Relaxed structures from a DFT study of interstitial H near the interface of pseudomorphic In0.5Ga0.5As on InP(001)

They can include metastable forms and reference structures, such as a clean host or a free molecule. Learned potentials proposed many of the starting structures, and made any amorphous part.

A periodic cell (As112Ga48HIn144P80, net moment 1 μB), relaxed in HSE06:
385
Lattice="11.8138 11.8138 0 -11.8138 11.8138 0 0 0 35.5036" pbc="T T T"
As -1.537 1.569 0.748
As 1.534 4.339 0.747
As -7.443 7.474 0.75
As -1.535 7.476 0.747
As 4.371 7.476 0.747
As -4.372 10.246 0.748
As 1.535 10.246 0.747
As 7.441 10.246 0.747
As -7.443 13.384 0.748
As -1.535 13.383 0.748
As 4.371 13.382 0.747
As -4.373 16.153 0.748
As 1.535 16.152 0.748
As 7.441 16.152 0.748
As -1.536 19.29 0.748
As 1.533 22.059 0.75
In -0.002 0.001 2.182
Ga -2.955 2.954 2.232
Ga 2.952 2.955 2.231
In -5.908 5.906 2.182
In -0.001 5.907 2.181
In 5.906 5.908 2.181
Ga -8.861 8.861 2.232
Ga -2.953 8.86 2.231
Ga 2.953 8.861 2.231
Ga 8.859 8.861 2.231
In -5.908 11.814 2.18
In 0 11.814 2.18
In 5.906 11.814 2.18
Ga -2.954 14.768 2.231
Ga 2.953 14.767 2.231
In -0.001 17.721 2.18
As -1.598 4.454 3.673
As 4.309 4.455 3.673
As -4.31 7.36 3.673
As 1.597 7.361 3.673
As -7.505 10.361 3.673
As -1.597 10.361 3.673
As 4.309 10.361 3.673
As 10.215 10.361 3.674
As -10.218 13.268 3.673
As -4.31 13.267 3.673
As 1.597 13.267 3.673
As 7.503 13.267 3.674
As -1.598 16.268 3.673
As 4.309 16.267 3.674
As -4.311 19.175 3.673
As 1.596 19.174 3.674
In -0.001 2.954 5.119
In -5.907 8.86 5.118
In 0 8.861 5.119
In 5.906 8.861 5.12
In -5.908 14.768 5.118
In -0.001 14.767 5.118
In 5.906 14.767 5.12
In -0.001 20.674 5.119
Ga -2.954 5.907 5.161
Ga 2.953 5.908 5.161
Ga -8.861 11.814 5.16
Ga -2.953 11.814 5.16
Ga 2.953 11.814 5.161
Ga 8.859 11.814 5.162
Ga -2.954 17.721 5.161
Ga 2.953 17.72 5.161
As -4.323 4.422 6.609
As 1.584 4.423 6.609
As -1.584 7.392 6.609
As 4.322 7.392 6.609
As -10.231 10.329 6.608
As -4.322 10.329 6.607
As 1.584 10.329 6.609
As 7.49 10.329 6.61
As -7.492 13.299 6.608
As -1.584 13.298 6.608
As 4.322 13.298 6.61
As 10.229 13.299 6.609
As -4.323 16.236 6.609
As 1.584 16.235 6.608
As -1.585 19.205 6.609
As 4.323 19.205 6.607
In 0 0 8.077
Ga -2.954 2.953 8.078
Ga 2.953 2.954 8.077
In -5.908 5.907 8.077
In 0 5.907 8.077
In 5.906 5.907 8.077
Ga -8.861 8.86 8.075
Ga -2.954 8.861 8.077
Ga 2.953 8.861 8.079
Ga 8.86 8.86 8.078
In -5.906 11.814 8.074
In -0.001 11.814 8.077
In 5.906 11.814 8.078
Ga -2.954 14.767 8.076
Ga 2.953 14.767 8.078
In -0.001 17.72 8.076
As -1.592 4.43 9.545
As 4.315 4.43 9.546
As -4.316 7.384 9.544
As 1.591 7.384 9.546
As -7.497 10.336 9.54
As -1.592 10.337 9.546
As 4.315 10.337 9.547
As 10.222 10.337 9.545
As -10.222 13.29 9.544
As -4.316 13.29 9.544
As 1.591 13.29 9.546
As 7.498 13.29 9.546
As -1.592 16.243 9.544
As 4.315 16.244 9.545
As -4.316 19.197 9.546
As 1.592 19.197 9.542
In -0.001 2.953 11.013
Ga -2.955 5.907 11.012
Ga 2.953 5.906 11.014
In -5.908 8.86 11.011
In -0.001 8.86 11.014
In 5.907 8.86 11.015
Ga -8.858 11.812 11.008
Ga -2.955 11.814 11.012
Ga 2.953 11.814 11.014
Ga 8.861 11.814 11.013
In -5.907 14.767 11.013
In -0.001 14.767 11.014
In 5.906 14.767 11.014
Ga -2.953 17.719 11.012
Ga 2.953 17.721 11.012
In 0.001 20.673 11.011
As -4.323 4.438 12.482
As 1.583 4.437 12.482
As -1.586 7.375 12.482
As 4.322 7.375 12.482
As -10.224 10.343 12.476
As -4.326 10.346 12.48
As 1.583 10.345 12.483
As 7.492 10.344 12.482
As -7.49 13.28 12.479
As -1.586 13.283 12.482
As 4.322 13.283 12.482
As 10.23 13.282 12.482
As -4.322 16.251 12.482
As 1.583 16.253 12.48
As -1.582 19.187 12.478
As 4.323 19.189 12.48
Ga -2.955 2.953 13.93
Ga -8.858 8.861 13.928
Ga -2.96 8.859 13.927
Ga 2.953 8.86 13.93
Ga -8.861 14.762 13.926
Ga -2.954 14.767 13.931
Ga 2.953 14.771 13.928
Ga -2.948 20.672 13.925
In -0.003 5.904 13.972
In 5.907 5.906 13.971
In -11.807 11.812 13.964
In -5.907 11.814 13.973
In -0.002 11.814 13.971
In 5.909 11.815 13.972
In 0.001 17.721 13.973
In 5.904 17.719 13.972
As -1.599 4.405 15.419
As 4.311 4.4 15.412
As -4.314 7.406 15.417
As 1.595 7.406 15.416
As -7.504 10.314 15.419
As -1.606 10.315 15.413
As 4.31 10.315 15.416
As 10.228 10.31 15.407
As -10.216 13.312 15.416
As -4.31 13.315 15.42
As 1.593 13.318 15.413
As 7.505 13.313 15.419
As -1.597 16.221 15.42
As 4.31 16.219 15.42
As -4.305 19.22 15.413
As 1.6 19.221 15.417
Ga 2.951 5.896 16.849
Ga 8.871 11.809 16.85
In 0 2.95 16.91
Ga -2.96 5.904 16.86
In -5.907 8.861 16.913
In -0.015 8.855 16.9
In 5.924 8.874 16.903
Ga -8.86 11.814 16.862
Ga -2.956 11.815 16.864
Ga 2.958 11.826 16.85
In -5.907 14.768 16.914
In 0 14.769 16.914
In 5.903 14.757 16.918
Ga -2.952 17.723 16.862
Ga 2.956 17.722 16.86
In 0.005 20.675 16.909
As -4.375 4.517 18.346
As 1.532 4.521 18.344
As -1.542 7.287 18.344
As 4.392 7.276 18.315
As -10.278 10.43 18.347
As -4.373 10.429 18.348
As 1.515 10.446 18.319
As 7.447 10.442 18.341
As -7.442 13.2 18.348
As -1.535 13.199 18.348
As 10.278 13.198 18.344
As -4.373 16.339 18.348
As 1.535 16.34 18.345
As -1.529 19.106 18.343
As 4.372 19.106 18.347
As 4.374 13.181 18.356
In 2.877 8.788 19.805
In 0.002 0.005 19.95
In 2.952 2.956 19.903
In -8.86 8.861 19.905
In -2.954 8.86 19.904
In 8.87 8.875 19.888
In -2.956 14.767 19.904
In 2.964 14.775 19.892
In 8.852 14.758 19.904
In -5.904 5.908 19.951
In -0.03 5.878 19.951
In 5.904 5.906 19.957
In -5.908 11.814 19.953
In -0.004 11.812 19.957
In 5.882 11.764 19.999
In 0.002 17.723 19.952
P 1.472 1.501 21.405
P -1.486 4.394 21.411
P -4.435 7.406 21.405
P 1.435 7.373 21.387
P 7.401 7.402 21.389
P -7.378 10.317 21.405
P -1.474 10.316 21.406
P -4.437 13.313 21.405
P 1.456 13.341 21.392
P 7.377 13.313 21.41
P -7.379 16.224 21.406
P -1.475 16.226 21.402
P 4.437 16.227 21.404
P 1.471 19.221 21.405
P -1.467 22.134 21.403
P 4.106 10.005 21.713
H 3.253 9.171 22.542
In 0.004 2.957 22.902
In -2.951 5.911 22.865
In 2.955 5.915 22.859
In -5.907 8.862 22.899
In 0.005 8.864 22.896
In -8.86 11.816 22.862
In -2.955 11.817 22.864
In 8.874 11.83 22.856
In 2.881 11.907 22.934
In -5.906 14.77 22.901
In -0.012 14.78 22.905
In 5.92 14.782 22.894
In -2.948 17.719 22.866
In 2.954 17.723 22.862
In 0.001 20.677 22.898
In 5.991 8.801 22.964
P -1.474 1.474 24.361
P -4.422 4.446 24.361
P 1.485 4.442 24.355
P 4.439 7.347 24.387
P -1.479 7.382 24.355
P -10.331 10.346 24.355
P -4.426 10.346 24.355
P 1.446 10.361 24.39
P 7.414 10.361 24.366
P -7.389 13.285 24.355
P -1.486 13.286 24.359
P 4.437 13.314 24.369
P -4.425 16.252 24.358
P 1.48 16.256 24.356
P -1.48 19.193 24.356
P 4.425 19.192 24.355
In -2.952 2.956 25.829
In 2.952 2.954 25.829
In -5.909 5.911 25.832
In 0 5.909 25.828
In -8.86 8.862 25.828
In -2.956 8.861 25.829
In 2.955 8.864 25.824
In -11.811 11.814 25.832
In -5.908 11.815 25.829
In 5.903 11.813 25.832
In -2.956 14.769 25.831
In 2.949 14.782 25.841
In -0.001 17.724 25.832
In -2.944 20.674 25.84
In -0.031 11.816 25.86
In -5.909 17.695 25.858
P 1.476 1.477 27.304
P -1.475 4.433 27.302
P -4.433 7.386 27.304
P 1.476 7.386 27.301
P -7.383 10.338 27.302
P -1.496 10.334 27.323
P 4.43 10.338 27.303
P -4.434 13.291 27.305
P 1.47 13.296 27.306
P 7.382 13.292 27.301
P -7.388 16.228 27.321
P -1.477 16.246 27.304
P 4.431 16.252 27.31
P -4.43 19.196 27.306
P 1.476 19.2 27.303
P -1.471 22.153 27.309
In -0.001 2.955 28.775
In -2.954 5.908 28.776
In 2.95 5.908 28.778
In -5.909 8.863 28.777
In -0.001 8.859 28.777
In 5.907 8.861 28.775
In -8.86 11.814 28.777
In -2.966 11.816 28.789
In 2.951 11.817 28.775
In 8.859 11.816 28.776
In -5.907 14.758 28.788
In -0.002 14.772 28.78
In 5.907 14.768 28.776
In -2.952 17.722 28.78
In 2.951 17.726 28.782
In 0.002 20.675 28.78
P -1.483 1.486 30.249
P -4.425 4.424 30.249
P 4.424 7.392 30.248
P 1.481 10.331 30.248
P 7.388 10.331 30.248
P 4.424 13.299 30.248
P 1.48 4.424 30.251
P -7.39 7.394 30.252
P -1.483 7.39 30.251
P -10.331 10.332 30.252
P -4.433 10.329 30.258
P -7.391 13.292 30.257
P -1.485 13.3 30.252
P -4.425 16.237 30.252
P 1.48 16.24 30.252
P -1.481 19.206 30.252
In -0.001 0.002 31.703
In -2.954 2.955 31.74
In 2.951 2.954 31.742
In -5.907 5.908 31.703
In -0.002 5.907 31.705
In 5.905 5.908 31.703
In -8.861 8.862 31.744
In -2.955 8.86 31.742
In 2.953 8.862 31.739
In 8.859 8.862 31.74
In -5.912 11.812 31.713
In -0.001 11.815 31.703
In 5.906 11.815 31.702
In -2.954 14.769 31.744
In 2.953 14.768 31.74
In -0.001 17.722 31.707
P -1.472 4.452 33.198
P 4.435 4.453 33.197
P -4.437 7.362 33.198
P 1.47 7.363 33.196
P -7.381 10.357 33.205
P -1.472 10.359 33.197
P 4.435 10.359 33.196
P 10.342 10.36 33.197
P -10.345 13.27 33.198
P -4.437 13.27 33.199
P 1.47 13.27 33.196
P 7.377 13.27 33.196
P -1.471 16.267 33.199
P 4.436 16.266 33.197
P -4.437 19.177 33.196
P 1.47 19.178 33.199
In -0.002 2.954 34.649
In -0.001 8.861 34.647
In 5.906 8.861 34.647
In -5.908 14.769 34.649
In 0 14.767 34.648
In 5.906 14.768 34.647
In -0.002 20.676 34.649
In -2.955 5.907 34.696
In 2.952 5.908 34.694
In -5.907 8.859 34.651
In -8.864 11.815 34.698
In -2.954 11.814 34.695
In 2.953 11.814 34.694
In 8.859 11.815 34.694
In -2.955 17.722 34.695
In 2.953 17.721 34.695

A periodic cell (As112Ga48HIn144P80, charge -1), relaxed in HSE06:
385
Lattice="11.8138 11.8138 0 -11.8138 11.8138 0 0 0 35.5036" pbc="T T T"
As -1.535 1.569 0.746
As 1.535 4.338 0.746
As -7.441 7.475 0.749
As -1.534 7.475 0.746
As 4.372 7.475 0.744
As -4.371 10.244 0.749
As 1.536 10.245 0.744
As 7.443 10.245 0.744
As -7.442 13.381 0.747
As -1.534 13.381 0.747
As 4.372 13.382 0.745
As -4.371 16.151 0.746
As 1.536 16.151 0.747
As 7.443 16.152 0.746
As -1.534 19.289 0.746
As 1.537 22.059 0.747
In 0 0 2.178
Ga -2.953 2.953 2.229
Ga 2.953 2.954 2.229
In -5.905 5.905 2.179
In 0 5.906 2.178
In 5.907 5.907 2.177
Ga -8.859 8.861 2.23
Ga -2.952 8.859 2.23
Ga 2.954 8.86 2.227
Ga 8.86 8.861 2.227
In -5.907 11.813 2.179
In 0.001 11.812 2.178
In 5.908 11.813 2.177
Ga -2.953 14.767 2.229
Ga 2.955 14.766 2.228
In 0 17.72 2.178
As -1.597 4.454 3.674
As 4.31 4.455 3.672
As -4.309 7.359 3.674
As 1.597 7.36 3.672
As -7.504 10.361 3.675
As -1.596 10.36 3.673
As 4.31 10.361 3.672
As 10.216 10.361 3.672
As -10.217 13.267 3.673
As -4.31 13.267 3.673
As 1.598 13.266 3.673
As 7.504 13.267 3.672
As -1.597 16.268 3.673
As 4.31 16.266 3.673
As -4.31 19.174 3.672
As 1.597 19.174 3.673
In 0 2.954 5.12
In -5.906 8.86 5.12
In 0 8.86 5.12
In 5.907 8.861 5.118
In -5.907 14.768 5.118
In 0 14.767 5.118
In 5.907 14.767 5.12
In -0.001 20.674 5.118
Ga -2.953 5.907 5.162
Ga 2.953 5.908 5.161
Ga -8.861 11.815 5.161
Ga -2.953 11.814 5.161
Ga 2.954 11.814 5.161
Ga 8.86 11.814 5.161
Ga -2.954 17.721 5.16
Ga 2.953 17.72 5.16
As -4.323 4.423 6.611
As 1.584 4.423 6.61
As -1.585 7.392 6.611
As 4.322 7.392 6.61
As -10.231 10.33 6.609
As -4.323 10.33 6.61
As 1.584 10.33 6.61
As 7.49 10.33 6.61
As -7.492 13.3 6.609
As -1.584 13.299 6.609
As 4.322 13.298 6.61
As 10.229 13.299 6.61
As -4.324 16.237 6.609
As 1.584 16.236 6.609
As -1.585 19.206 6.609
As 4.322 19.205 6.609
In -0.001 0 8.08
Ga -2.954 2.954 8.08
Ga 2.953 2.954 8.08
In -5.908 5.908 8.08
In 0 5.908 8.08
In 5.906 5.908 8.079
Ga -8.862 8.861 8.078
Ga -2.954 8.861 8.081
Ga 2.953 8.861 8.08
Ga 8.859 8.861 8.079
In -5.907 11.815 8.078
In 0 11.815 8.08
In 5.906 11.814 8.08
Ga -2.954 14.768 8.078
Ga 2.952 14.768 8.08
In -0.001 17.721 8.078
As -1.593 4.431 9.547
As 4.315 4.431 9.547
As -4.317 7.386 9.549
As 1.591 7.385 9.548
As -7.5 10.338 9.543
As -1.592 10.338 9.548
As 4.314 10.338 9.549
As 10.221 10.337 9.547
As -10.223 13.292 9.547
As -4.317 13.293 9.546
As 1.59 13.292 9.548
As 7.497 13.291 9.548
As -1.593 16.245 9.546
As 4.314 16.244 9.548
As -4.317 19.199 9.548
As 1.589 19.199 9.546
In -0.001 2.954 11.018
Ga -2.955 5.908 11.018
Ga 2.953 5.908 11.018
In -5.911 8.864 11.017
In -0.001 8.862 11.019
In 5.905 8.861 11.02
Ga -8.86 11.813 11.015
Ga -2.955 11.817 11.017
Ga 2.952 11.815 11.019
Ga 8.859 11.814 11.018
In -5.907 14.769 11.018
In -0.003 14.769 11.018
In 5.905 14.768 11.019
Ga -2.955 17.721 11.017
Ga 2.95 17.722 11.016
In -0.002 20.674 11.018
As -4.324 4.439 12.485
As 1.583 4.439 12.485
As -1.586 7.377 12.485
As 4.321 7.377 12.487
As -10.23 10.345 12.482
As -4.327 10.35 12.483
As 1.582 10.347 12.486
As 7.489 10.346 12.487
As -7.491 13.282 12.483
As -1.588 13.286 12.486
As 4.321 13.284 12.486
As 10.229 13.283 12.484
As -4.324 16.254 12.486
As 1.58 16.256 12.485
As -1.586 19.189 12.485
As 4.318 19.192 12.483
Ga 2.954 2.952 13.933
Ga -2.959 8.864 13.932
Ga 2.952 8.862 13.938
Ga 8.857 8.859 13.937
Ga -2.955 14.772 13.94
Ga 2.949 14.77 13.934
Ga 8.858 14.767 13.936
Ga 2.947 20.673 13.937
In 0.001 0 13.976
In -5.91 5.912 13.974
In 0 5.909 13.979
In 5.908 5.91 13.981
In -5.905 11.821 13.981
In -0.003 11.818 13.978
In 5.905 11.815 13.981
In -0.004 17.722 13.982
As -1.598 4.407 15.419
As 4.31 4.403 15.418
As -4.311 7.409 15.419
As 1.596 7.408 15.424
As -7.504 10.313 15.415
As -1.607 10.319 15.416
As 4.308 10.315 15.424
As 10.219 10.313 15.417
As -10.217 13.315 15.42
As -4.313 13.324 15.43
As 1.592 13.32 15.421
As 7.504 13.315 15.424
As -1.602 16.225 15.428
As 4.304 16.229 15.415
As -4.312 19.224 15.426
As 1.588 19.225 15.429
In -0.002 2.954 16.917
Ga -2.954 5.907 16.866
Ga 2.958 5.903 16.865
In -5.909 8.862 16.914
In -0.011 8.865 16.908
In 5.903 8.864 16.926
Ga -8.859 11.811 16.86
Ga -2.953 11.821 16.871
Ga 2.949 11.818 16.866
Ga 8.863 11.808 16.865
In -5.905 14.783 16.932
In -0.004 14.771 16.923
In 5.901 14.777 16.909
Ga -2.957 17.724 16.881
Ga 2.946 17.72 16.871
In -0.015 20.672 16.931
As -4.372 4.522 18.346
As 1.535 4.521 18.346
As -1.536 7.291 18.346
As 4.38 7.273 18.345
As -10.274 10.428 18.343
As -4.375 10.43 18.345
As 1.514 10.438 18.334
As 7.459 10.42 18.346
As -7.44 13.194 18.342
As 4.364 13.219 18.335
As 10.279 13.198 18.346
As 4.37 19.108 18.345
As -1.536 13.202 18.358
As 1.532 16.336 18.357
As -4.385 16.359 18.37
As -1.558 19.118 18.369
In -5.908 5.909 19.95
In 2.938 8.85 19.864
In -2.955 8.862 19.903
In -11.81 11.81 19.948
In 5.917 11.828 19.914
In -8.856 14.763 19.9
In -2.954 14.781 19.909
In 2.935 14.754 19.925
In 8.857 14.763 19.909
In 2.951 20.673 19.909
In 0.003 5.909 19.956
In 5.937 5.964 20.011
In 8.804 8.828 19.966
In -5.905 11.816 19.956
In 0.014 11.832 19.971
In -0.013 17.722 19.956
P 4.414 10.335 21.294
P 1.47 1.499 21.4
P -1.47 4.407 21.4
P -4.434 7.403 21.402
P 1.476 7.402 21.401
P -7.378 10.316 21.404
P -1.474 10.316 21.394
P -4.435 13.313 21.404
P 1.493 13.291 21.44
P 7.379 13.307 21.403
P -7.37 16.213 21.385
P -1.488 16.241 21.416
P 4.436 16.226 21.395
P 1.469 19.217 21.404
P -1.461 22.123 21.388
P 7.27 7.514 21.518
In 2.945 5.866 22.849
In -3.003 17.771 22.833
In -0.001 2.953 22.901
In -2.95 5.903 22.865
In -5.905 8.859 22.898
In -0.013 8.854 22.892
In 3.023 11.741 22.912
In -8.862 11.816 22.861
In -2.95 11.814 22.859
In 8.897 11.82 22.851
In -5.907 14.771 22.899
In 0.001 14.767 22.883
In 5.911 14.778 22.893
In 2.953 17.717 22.86
In -0.004 20.674 22.9
In 5.672 9.091 23.129
P 1.437 10.342 24.345
H 4.491 10.259 24.312
P -1.48 13.286 24.349
P 4.427 13.323 24.347
P -4.41 16.244 24.347
P 1.48 16.25 24.35
P -1.475 19.176 24.347
P -1.473 1.479 24.358
P -4.418 4.437 24.354
P 1.471 4.427 24.358
P 4.408 7.259 24.371
P -1.482 7.368 24.354
P -10.331 10.344 24.353
P -4.423 10.343 24.352
P 7.498 10.362 24.373
P -7.388 13.283 24.353
P 4.426 19.188 24.352
In 3.051 8.932 25.731
In 5.847 11.729 25.745
In -0.001 -0.001 25.828
In 2.955 2.954 25.827
In 0.02 5.924 25.842
In -2.948 8.859 25.824
In -5.904 11.814 25.826
In -0.01 11.812 25.825
In -2.947 14.766 25.819
In 2.956 14.776 25.824
In 8.848 14.752 25.84
In -5.895 17.679 25.839
In 0.002 17.715 25.82
In 5.909 17.716 25.825
In -2.914 20.663 25.837
In 2.953 20.672 25.825
P 1.477 1.475 27.303
P -1.473 4.431 27.293
P -4.429 7.381 27.299
P 1.516 7.426 27.259
P -7.38 10.335 27.3
P -1.476 10.333 27.307
P -4.428 13.29 27.301
P 1.481 13.285 27.297
P 7.348 13.258 27.265
P -7.384 16.228 27.32
P -1.472 16.24 27.301
P 4.435 16.245 27.306
P -4.429 19.194 27.297
P 1.476 19.194 27.301
P -1.46 22.152 27.319
P 4.438 10.335 27.354
In 2.939 5.926 28.749
In -0.002 2.957 28.77
In -2.948 5.902 28.77
In 0.021 8.843 28.751
In -5.904 8.857 28.769
In 5.915 8.852 28.787
In -8.859 11.813 28.772
In -2.953 11.81 28.772
In 2.954 11.813 28.788
In 8.844 11.827 28.752
In -5.906 14.757 28.78
In 0.007 14.761 28.766
In 5.923 14.75 28.754
In -2.953 17.721 28.768
In 2.957 17.72 28.772
In 0.01 20.673 28.78
P 1.485 4.428 30.239
P -7.386 7.391 30.249
P -1.476 7.392 30.24
P 4.425 7.379 30.25
P -4.425 10.328 30.249
P 7.401 10.331 30.25
P -1.48 13.296 30.246
P 10.329 13.295 30.24
P -4.421 16.233 30.248
P 1.484 16.235 30.246
P 7.389 16.233 30.241
P -1.478 19.201 30.248
P -10.324 10.329 30.255
P 1.474 10.325 30.25
P -7.388 13.289 30.255
P 4.43 13.305 30.25
In -0.002 0.002 31.694
In -2.952 2.953 31.73
In 2.952 2.957 31.73
In -5.903 5.903 31.695
In 0.001 5.905 31.693
In -8.855 8.859 31.741
In -2.948 8.857 31.731
In 2.956 8.858 31.73
In -5.905 11.808 31.704
In -0.001 11.809 31.699
In 5.909 11.812 31.693
In -2.95 14.765 31.735
In 2.958 14.769 31.736
In -5.907 17.715 31.699
In 0.002 17.717 31.698
In -2.947 20.675 31.736
P 4.436 4.447 33.197
P -1.469 4.451 33.192
P -4.433 7.36 33.192
P 1.472 7.361 33.192
P -7.375 10.356 33.203
P -1.472 10.356 33.197
P 4.438 10.357 33.192
P 10.348 10.359 33.197
P -10.343 13.27 33.192
P -4.434 13.268 33.196
P 1.472 13.268 33.193
P 7.38 13.269 33.193
P -1.469 16.263 33.196
P 4.439 16.267 33.197
P -4.434 19.174 33.192
P 1.473 19.174 33.196
In 0 2.953 34.642
In -5.902 8.856 34.646
In 0.002 8.858 34.642
In 5.908 8.859 34.64
In -5.906 14.764 34.645
In 0.002 14.765 34.644
In 5.91 14.766 34.642
In 0.003 20.673 34.645
In -2.951 5.905 34.689
In 2.953 5.906 34.689
In -8.862 11.815 34.69
In -2.953 11.812 34.692
In 2.955 11.812 34.687
In 8.861 11.814 34.689
In -2.953 17.72 34.689
In 2.956 17.72 34.693
